[r²SCAN-D4//ωB97X-D3(BJ)] gas-phase dissociative electron attachment e⁻ + LaCl2(OSiMe3) → LaCl(OSiMe3) + Cl⁻ (remark: not checked against measurements): thermochemical threshold energy at 0 K = 1.66 eV
[PBE0-D3(BJ)//ωB97X-D3(BJ)] the gas-phase dissociative ionization e⁻ + NiMe2(cod) → NiMe2⁺ + cod + 2 e⁻, cod: 1,5-cyclooctadiene (remark: not checked against measurements): thermochemical threshold energy at 0 K = 9.04 eV
[CCSD(T)//ωB97X-D3(BJ)] gas-phase dissociative ionization e⁻ + CuCp(PH3) → CuCp⁺ + PH3 + 2 e⁻ (remark: not checked against measurements): thermochemical threshold energy at 0 K = 9.51 eV
[r²SCAN-D4//ωB97X-D3(BJ)] gas-phase dissociative ionization e⁻ + ScH(iPr)2 → Sc(iPr)2⁺ (rearranged) + H + 2 e⁻ (remark: not checked against measurements): thermochemical threshold energy at 0 K = 7.89 eV
[PBE0-D3(BJ)//ωB97X-D3(BJ)] gas-phase dissociative electron attachment e⁻ + ScH(tBu)2 → ScH(tBu) + tBu⁻ (remark: not checked against measurements): thermochemical threshold energy at 0 K = 2.72 eV
[CCSD(T)//ωB97X-D3(BJ)] gas-phase ion-pair formation e⁻ + HfCl2(OiPr) → HfCl2⁻ + OiPr⁺ (rearranged) + e⁻ (remark: not checked against measurements): thermochemical threshold energy at 0 K = 9.71 eV
[r²SCAN-D4//ωB97X-D3(BJ)] gas-phase ion-pair formation e⁻ + Mo(vtms)(CO)5 → Mo(vtms)(CO)4⁻ + CO⁺ + e⁻, vtms: vinyltrimethylsilane (remark: not checked against measurements): thermochemical threshold energy at 0 K = 13.49 eV
[ωB97M-V//ωB97X-D3(BJ)] gas-phase dissociative ionization e⁻ + MgCp(CF3) → MgCp + CF3⁺ + 2 e⁻ (remark: not checked against measurements): thermochemical threshold energy at 0 K = 12.05 eV
[CCSD(T)//ωB97X-D3(BJ)] gas-phase dissociative electron attachment e⁻ + InMe(OtBu) → In(OtBu) + CH3⁻ (remark: not checked against measurements): thermochemical threshold energy at 0 K = 0.55 eV
[B2GP-PLYP-D3(BJ)//ωB97X-D3(BJ)] gas-phase dissociative electron attachment e⁻ + NbCl4(OSiMe3) → NbCl3(OSiMe3) + Cl⁻ (remark: not checked against measurements): thermochemical threshold energy at 0 K = -0.20 eV
[ωB97M-V//ωB97X-D3(BJ)] the gas-phase dissociative ionization e⁻ + Hf(NMe2)3(OiPr) → Hf(NMe2)2(OiPr) + NMe2⁺ (rearranged) + 2 e⁻ (remark: not checked against measurements): thermochemical threshold energy at 0 K = 9.86 eV
[CCSD(T)//ωB97X-D3(BJ)] gas-phase dissociative ionization e⁻ + LaCl2(OiPr) → LaCl(OiPr)⁺ + Cl + 2 e⁻ (remark: not checked against measurements): thermochemical threshold energy at 0 K = 10.48 eV
[ωB97M-V//ωB97X-D3(BJ)] dissociative electron attachment to gas-phase WCl₅(NiPr₂) forming NiPr₂⁻ and WCl₅ (remark: not checked against measurements): thermochemical threshold energy at 0 K = 0.95 eV
[ωB97M-V//ωB97X-D3(BJ)] gas-phase dissociative ionization e⁻ + MoCl4(thf)2 → MoCl3(thf)2⁺ + Cl + 2 e⁻, thf: tetrahydrofuran (remark: not checked against measurements): thermochemical threshold energy at 0 K = 9.22 eV
[r²SCAN-D4//ωB97X-D3(BJ)] gas-phase dissociative ionization e⁻ + GaH2(hmds) → GaH(hmds) + H⁺ + 2 e⁻, hmds: bis(trimethylsilyl)amido (remark: not checked against measurements): thermochemical threshold energy at 0 K = 16.85 eV
[PBE0-D3(BJ)//ωB97X-D3(BJ)] gas-phase dissociative electron attachment e⁻ + SbH(NEtMe)2 → SbH(NEtMe) + NEtMe⁻ (remark: not checked against measurements): thermochemical threshold energy at 0 K = 1.52 eV
[PBE0-D3(BJ)//ωB97X-D3(BJ)] gas-phase dissociative ionization e⁻ + Si(OMe)3(acac) → Si(OMe)2(acac)⁺ + OCH3 + 2 e⁻, acac: acetylacetonato (remark: not checked against measurements): thermochemical threshold energy at 0 K = 8.32 eV
[B2GP-PLYP-D3(BJ)//ωB97X-D3(BJ)] gas-phase dissociative ionization e⁻ + Te(NMe2)(OH) → Te(OH) + NMe2⁺ (rearranged) + 2 e⁻ (remark: not checked against measurements): thermochemical threshold energy at 0 K = 7.73 eV
[r²SCAN-D4//ωB97X-D3(BJ)] gas-phase dissociative electron attachment e⁻ + Ti(CH2Ph)Cl3 → TiCl3 + CH2Ph⁻ (remark: not checked against measurements): thermochemical threshold energy at 0 K = 1.13 eV
[CCSD(T)//ωB97X-D3(BJ)] gas-phase dissociative ionization e⁻ + triaz → (CH3)2CHNNNC(CH3)2⁺ + H + 2 e⁻, parent molecule: the neutral radical of the 1,3-diisopropyltriazenido ligand (remark: not checked against measurements): thermochemical threshold energy at 0 K = 9.41 eV
[r²SCAN-D4//ωB97X-D3(BJ)] the gas-phase dissociative ionization e⁻ + AsMe2(NHtBu) → AsMe(NHtBu) + CH3⁺ + 2 e⁻ (remark: not checked against measurements): thermochemical threshold energy at 0 K = 12.50 eV
[r²SCAN-D4//ωB97X-D3(BJ)] gas-phase ion-pair formation e⁻ + MnCp(CO)2(PF3) → Mn(CO)2(PF3)⁺ + Cp⁻ + e⁻ (remark: not checked against measurements; the double hybrid and the other functionals disagree): thermochemical threshold energy at 0 K = 10.45 eV
[r²SCAN-D4//ωB97X-D3(BJ)] gas-phase DI channel e⁻ + BCl₂(NiPr₂) → 2e⁻ + BCl(NiPr₂)⁺ + Cl (remark: not checked against measurements): thermochemical threshold energy at 0 K = 10.88 eV
[PBE0-D3(BJ)//ωB97X-D3(BJ)] gas-phase dissociative electron attachment e⁻ + Zr(NHtBu)(OMe)3 → Zr(NHtBu)(OMe)2 + OCH3⁻ (remark: not checked against measurements): thermochemical threshold energy at 0 K = 3.28 eV